First-principles data

MACE-MPA-0 (machine-learned potential) predicts that ordered Ta₀.₅Nb₀.₅Ru (space group P4/mmm) has a lowest Γ-point phonon frequency excluding acoustic modes (imaginary reported as negative) of 74.58 1/cm.

SevenNet-l3i5 (machine-learned potential) gives ScGa3N4 (space group Pm-3m) (+0.5% biaxial strain in the (110) plane) a lowest Γ-point phonon frequency excluding acoustic modes (imaginary reported as negative) of -84.68 1/cm.

Stillinger-Weber (force field) gives ZnCdSSe (space group P3m1) (ε_biax = +1% in the (0001) plane) a lowest Γ-point phonon frequency excluding acoustic modes (imaginary reported as negative) of 93.31 1/cm.

EAM (force field) gives PtCoPd6 (space group R-3m) a lowest Γ-point phonon frequency excluding acoustic modes (imaginary reported as negative) of 62.58 1/cm.

SevenNet-l3i5 (machine-learned potential) predicts that SiGe3 (space group P-4m2) (+1.2% biaxial strain in the (001) plane) has a lowest Γ-point phonon frequency excluding acoustic modes (imaginary reported as negative) of 102.2 1/cm.

Stillinger-Weber (force field) predicts that ZnCd₅S₃Se₃ (space group P3m1) has a lowest Γ-point phonon frequency excluding acoustic modes (imaginary reported as negative) of 39.37 1/cm.

PET-OMat-S (machine-learned potential) gives NiPd₃Ge₄ (space group Pm) a lowest Γ-point phonon frequency excluding acoustic modes (imaginary reported as negative) of 82.24 1/cm.

PET-OMat-S (machine-learned potential) predicts that RuFe3Pb4 (space group R3) has a lowest Γ-point phonon frequency excluding acoustic modes (imaginary reported as negative) of 45.07 1/cm.

SevenNet-l3i5 (machine-learned potential) gives CdZnIn4O8 (space group F-43m) a lowest Γ-point phonon frequency excluding acoustic modes (imaginary reported as negative) of 76.80 1/cm.

PET-OMAD-S (machine-learned potential) gives CuAu-ordered AlInAs2 (space group P-4m2) a lowest Γ-point phonon frequency excluding acoustic modes (imaginary reported as negative) of 61.19 1/cm.

SevenNet-0 (machine-learned potential) predicts that Mg₂Li₂NP (space group R3m) has a lowest Γ-point phonon frequency excluding acoustic modes (imaginary reported as negative) of 185.5 1/cm.

GFN1-xTB (tight binding) predicts that PbSi₉ (space group I4̄) has a lowest Γ-point phonon frequency excluding acoustic modes (imaginary reported as negative) of 77.53 1/cm.

SevenNet-0 (machine-learned potential) predicts that TiSiO4 (space group C2221) has a lowest Γ-point phonon frequency excluding acoustic modes (imaginary reported as negative) of 25.78 1/cm.

r2SCAN meta-GGA gives Co₂Zr (space group Fd3̄m) a lowest Γ-point phonon frequency excluding acoustic modes (imaginary reported as negative) of 114.2 1/cm.

DFT (PBE) gives a freestanding sheet of Bi₂Se₂Te a lowest Γ-point phonon frequency excluding acoustic modes (imaginary reported as negative) of 38.61 1/cm.

MACE-MPA-0 (machine-learned potential) gives Bi₄AsO₄I (space group C2/m) a lowest Γ-point phonon frequency excluding acoustic modes (imaginary reported as negative) of -50.53 1/cm.